Relaxed structures from a DFT study of the reaction SiH3* → SiH2* + H* (decomposition of an adsorbed fragment; the group's H moves to a surface Ge atom that is two bonds from its site, and its Si atom bonds to a surface Ge atom that is two bonds from its site) at the two atoms of one dimer (Ge-SiH3 and Ge-H) on otherwise clean Ge(001)-2×1, strained by −1.5% in its plane

They can include metastable forms and reference structures, such as a clean host or a free molecule. Learned potentials proposed many of the starting structures, and made any amorphous part.

A slab (Ge112H36Si), relaxed in r2SCAN+rVV10 with the first 64 atoms held:
149
Lattice="15.761 0 0 0 15.761 0 0 0 25" pbc="T T F"
H 1.97 0.81 6
H 5.91 0.81 6
H 9.851 0.81 6
H 13.791 0.81 6
H 1.97 3.13 6
H 5.91 3.13 6
H 9.851 3.13 6
H 13.791 3.13 6
H 1.97 4.751 6
H 5.91 4.751 6
H 9.851 4.751 6
H 13.791 4.751 6
H 1.97 7.07 6
H 5.91 7.07 6
H 9.851 7.07 6
H 13.791 7.07 6
H 1.97 8.691 6
H 5.91 8.691 6
H 9.851 8.691 6
H 13.791 8.691 6
H 1.97 11.01 6
H 5.91 11.01 6
H 9.851 11.01 6
H 13.791 11.01 6
H 1.97 12.631 6
H 5.91 12.631 6
H 9.851 12.631 6
H 13.791 12.631 6
H 1.97 14.951 6
H 5.91 14.951 6
H 9.851 14.951 6
H 13.791 14.951 6
Ge 1.97 1.97 7.013
Ge 5.91 1.97 7.013
Ge 9.851 1.97 7.013
Ge 13.791 1.97 7.013
Ge 1.97 5.91 7.013
Ge 5.91 5.91 7.013
Ge 9.851 5.91 7.013
Ge 13.791 5.91 7.013
Ge 1.97 9.851 7.013
Ge 5.91 9.851 7.013
Ge 9.851 9.851 7.013
Ge 13.791 9.851 7.013
Ge 1.97 13.791 7.013
Ge 5.91 13.791 7.013
Ge 9.851 13.791 7.013
Ge 13.791 13.791 7.013
Ge 0 1.97 8.442
Ge 3.94 1.97 8.442
Ge 7.88 1.97 8.442
Ge 11.821 1.97 8.442
Ge 0 5.91 8.442
Ge 3.94 5.91 8.442
Ge 7.88 5.91 8.442
Ge 11.821 5.91 8.442
Ge 0 9.851 8.442
Ge 3.94 9.851 8.442
Ge 7.88 9.851 8.442
Ge 11.821 9.851 8.442
Ge 0 13.791 8.442
Ge 3.94 13.791 8.442
Ge 7.88 13.791 8.442
Ge 11.821 13.791 8.442
Ge 3.964 0.003 9.875
Ge 7.832 0.002 9.881
Ge 11.81 0.007 9.888
Ge 15.695 0.002 9.87
Ge 3.984 3.929 9.863
Ge 7.863 3.935 9.858
Ge 11.897 3.927 9.852
Ge 15.749 3.94 9.863
Ge 3.947 7.883 9.863
Ge 7.834 7.883 9.866
Ge 11.866 7.896 9.85
Ge 15.713 7.882 9.87
Ge 3.989 11.816 9.88
Ge 7.86 11.82 9.872
Ge 11.853 11.813 9.894
Ge 15.734 11.821 9.87
Ge 9.891 3.909 11.159
Ge 1.987 3.955 11.215
Ge 1.95 7.872 11.221
Ge 9.861 7.925 11.166
Ge 1.978 11.801 11.216
Ge 1.944 15.757 11.202
Ge 9.806 0.044 11.273
Ge 9.844 11.803 11.252
Ge 5.898 0.022 11.405
Ge 13.752 0.008 11.385
Ge 5.922 3.926 11.36
Ge 13.829 3.943 11.375
Ge 5.882 7.891 11.363
Ge 13.777 7.885 11.383
Ge 5.939 11.812 11.398
Ge 13.806 11.803 11.394
Ge 10.001 5.911 12.438
Ge 1.943 1.968 12.596
Ge 2.024 5.904 12.631
Ge 1.987 9.844 12.618
Ge 1.97 13.786 12.601
Ge 9.853 13.796 12.635
Ge 9.78 2.03 12.686
Ge 9.838 9.825 12.664
Ge 5.88 5.9 12.823
Ge 5.934 1.991 12.923
Ge 13.759 1.981 12.88
Ge 13.819 5.912 12.877
Ge 5.875 9.831 12.905
Ge 13.781 9.843 12.912
Ge 5.916 13.791 12.877
Ge 13.79 13.79 12.868
Ge 8.081 5.899 13.83
Ge 11.732 5.805 14.147
Ge 0.066 1.829 14.21
Ge 3.835 2.132 14.19
Ge 11.705 2.169 14.233
Ge 3.861 5.877 14.237
Ge 0.117 6.049 14.211
Ge 0.1 9.666 14.225
Ge 3.808 9.914 14.226
Ge 11.691 9.904 14.242
Ge 3.855 13.656 14.209
Ge 11.745 13.664 14.234
Ge 0.09 13.903 14.207
Ge 7.966 13.962 14.236
Ge 7.93 9.731 14.286
Ge 7.962 2.046 14.357
Ge 2.911 0.011 15.01
Ge 10.813 0.033 15.013
Ge 1.014 3.934 15.023
Ge 1.029 11.787 15.015
Ge 8.923 11.846 15.083
Ge 11.113 7.818 15.417
Ge 8.702 4.184 15.504
Ge 8.636 7.625 15.492
Ge 3.167 7.892 15.486
Ge 8.474 0.052 15.874
Ge 3.375 3.964 15.851
Ge 11.234 4.041 15.88
Ge 0.642 7.853 15.911
Ge 3.383 11.803 15.86
Ge 11.288 11.805 15.877
Ge 0.555 15.75 15.875
H 6.274 5.944 16.842
H 3.904 7.917 16.843
H 11.664 7.773 16.853
Si 7.758 5.896 16.984
H 8.097 5.94 18.435

A slab (Ge112H36Si), relaxed in r2SCAN+rVV10 with the first 64 atoms held:
149
Lattice="15.761 0 0 0 15.761 0 0 0 25" pbc="T T F"
H 1.97 0.81 6
H 5.91 0.81 6
H 9.851 0.81 6
H 13.791 0.81 6
H 1.97 3.13 6
H 5.91 3.13 6
H 9.851 3.13 6
H 13.791 3.13 6
H 1.97 4.751 6
H 5.91 4.751 6
H 9.851 4.751 6
H 13.791 4.751 6
H 1.97 7.07 6
H 5.91 7.07 6
H 9.851 7.07 6
H 13.791 7.07 6
H 1.97 8.691 6
H 5.91 8.691 6
H 9.851 8.691 6
H 13.791 8.691 6
H 1.97 11.01 6
H 5.91 11.01 6
H 9.851 11.01 6
H 13.791 11.01 6
H 1.97 12.631 6
H 5.91 12.631 6
H 9.851 12.631 6
H 13.791 12.631 6
H 1.97 14.951 6
H 5.91 14.951 6
H 9.851 14.951 6
H 13.791 14.951 6
Ge 1.97 1.97 7.013
Ge 5.91 1.97 7.013
Ge 9.851 1.97 7.013
Ge 13.791 1.97 7.013
Ge 1.97 5.91 7.013
Ge 5.91 5.91 7.013
Ge 9.851 5.91 7.013
Ge 13.791 5.91 7.013
Ge 1.97 9.851 7.013
Ge 5.91 9.851 7.013
Ge 9.851 9.851 7.013
Ge 13.791 9.851 7.013
Ge 1.97 13.791 7.013
Ge 5.91 13.791 7.013
Ge 9.851 13.791 7.013
Ge 13.791 13.791 7.013
Ge 0 1.97 8.442
Ge 3.94 1.97 8.442
Ge 7.881 1.97 8.442
Ge 11.821 1.97 8.442
Ge 0 5.91 8.442
Ge 3.94 5.91 8.442
Ge 7.881 5.91 8.442
Ge 11.821 5.91 8.442
Ge 0 9.851 8.442
Ge 3.94 9.851 8.442
Ge 7.881 9.851 8.442
Ge 11.821 9.851 8.442
Ge 0 13.791 8.442
Ge 3.94 13.791 8.442
Ge 7.881 13.791 8.442
Ge 11.821 13.791 8.442
Ge 11.861 7.863 9.846
Ge 11.897 11.836 9.846
Ge 7.824 -0.001 9.879
Ge 15.695 0 9.87
Ge 3.998 3.943 9.876
Ge 7.863 3.94 9.871
Ge 11.853 3.947 9.888
Ge 15.729 3.942 9.872
Ge 3.949 7.873 9.857
Ge 7.833 7.877 9.859
Ge 15.709 7.877 9.866
Ge 3.995 11.829 9.859
Ge 7.865 11.826 9.856
Ge 15.756 11.823 9.865
Ge 3.963 15.757 9.877
Ge 11.814 15.755 9.879
Ge 1.941 0.002 11.208
Ge 1.986 3.942 11.208
Ge 9.854 7.833 11.166
Ge 1.948 7.882 11.212
Ge 2.002 11.823 11.213
Ge 9.895 11.861 11.161
Ge 9.845 3.961 11.256
Ge 9.809 15.732 11.255
Ge 13.75 0.004 11.384
Ge 5.945 3.943 11.397
Ge 13.798 3.951 11.399
Ge 5.882 7.868 11.352
Ge 13.775 7.866 11.378
Ge 5.929 11.846 11.36
Ge 13.824 11.824 11.369
Ge 5.893 15.75 11.409
Ge 9.981 9.848 12.428
Ge 1.962 1.973 12.615
Ge 9.839 1.965 12.633
Ge 1.954 5.91 12.617
Ge 2.002 9.852 12.621
Ge 1.958 13.795 12.618
Ge 9.821 5.935 12.677
Ge 9.777 13.754 12.669
Ge 5.897 9.852 12.772
Ge 13.836 9.85 12.824
Ge 5.906 1.971 12.872
Ge 13.778 1.971 12.866
Ge 5.9 5.927 12.87
Ge 13.752 5.916 12.889
Ge 5.929 13.777 12.901
Ge 13.789 13.787 12.85
Ge 8.072 9.866 13.834
Ge 11.751 9.844 14.091
Ge 0.071 1.84 14.217
Ge 7.954 1.835 14.239
Ge 3.85 2.107 14.22
Ge 11.731 2.117 14.238
Ge 3.847 5.778 14.214
Ge 11.679 5.836 14.246
Ge 0.062 6.053 14.22
Ge 0.101 9.719 14.21
Ge 3.904 9.988 14.222
Ge 3.854 13.658 14.214
Ge 11.721 13.746 14.193
Ge 0.069 13.926 14.224
Ge 7.912 6.029 14.316
Ge 7.956 13.817 14.339
Ge 2.95 -0.001 15.021
Ge 0.97 3.948 15.02
Ge 2.972 7.891 15.018
Ge 0.989 11.823 15.02
Ge 10.78 0.04 15.066
Ge 8.895 3.925 15.092
Ge 11.115 7.912 15.411
Ge 11.043 11.748 15.425
Ge 8.631 8.138 15.466
Ge 8.551 11.632 15.451
Ge 0.571 0.005 15.861
Ge 3.35 3.944 15.861
Ge 11.275 3.966 15.872
Ge 0.591 7.888 15.858
Ge 3.371 11.826 15.859
Ge 8.417 15.749 15.897
H 11.662 8.006 16.847
H 11.647 11.72 16.839
H 6.335 9.842 16.939
Si 7.825 9.871 16.992
H 8.245 9.874 18.422
